Computed values

According to HSE06, the (11-20) ScZrCu4Ga2 surface (space group P-6m2, no. 187) (thickness t = 4.2 Å) has a computed energy band gap of 0.00 eV.

At the PBEsol level, neutral antisite Sn on the Ga sublattice (Sn_Ga) (site 1 of 2) in ZnGa2SnN4 (space group I-4, no. 82) (40-atom supercell, referenced to the pure elements) shows an energy of formation of 2.09 eV.

According to PBEsol, substitutional vanadium on the Zr site in ZrPdSi (space group Pnma, no. 62) (substitution level 1/8) has a substitution energy of 1.90 eV.

At the r2SCAN level, a neutral O vacancy in Ba2AlTaO6 (space group Fm-3m) (40-atom cell) shows an average nearest-neighbor outward relaxation at the defect site of 0.039 Å and a maximum atomic displacement in the host lattice of 0.060 Å.

According to rVV10, a sheet of Nb2RhS6 (space group C2/m) (1 layer) has an average DOS within approximately ±0.2 eV of the Fermi level of 0.302 states/eV per atom.

At the PBEsol level, the (1 0 0) PrAu2Si2 surface (space group I4/mmm, no. 139) (thickness t = 8.5 Å) shows an average nearest-neighbor distance of 2.572 Å, a film thickness (nucleus to nucleus) of 6.571 Å and a shortest interatomic distance of 2.339 Å.

According to HSE06, the (11-20) surface of Li2TeF6 (space group P-31m) (10.1 Å film) has a computed minimum direct band gap of 6.125 eV.

According to PBEsol, a neutral Al vacancy (V_Al) (8-fold site) in Ca2ScPt4Al3 (space group P-4m2, no. 115) (30-atom supercell, referenced to the pure elements) has an energy of formation of 2.15 eV.

According to HSE06, the (1 1 0) TiTaNbRu3 surface (space group P4mm, no. 99) (thickness t = 6.5 Å) has a vacuum work function of 4.60 eV.

According to SOGGA, the (100) surface of YRu2CP (space group Cmcm) (7.5 Å film) (remark: doubtful: it includes the strain energy of another functional's geometry) has a γ_surf of 2.41 J/m2.

According to rev-vdW-DF2, a neutral La vacancy (V_La) in La3Pd2Ag (space group R-3c, no. 167) (calculated in a cell of 24 atoms) has an average DOS within approximately ±0.4 eV of the Fermi level of 0.863 states/eV per atom.

According to r²SCAN+rVV10, 6R-TaSe2 (space group R3m, no. 160) has a unit-cell parameter a of 3.469 Å and a c-axis lattice parameter of 38.02 Å. In experiments on TaSe2 (R3m), a = 3.455 Å (6R).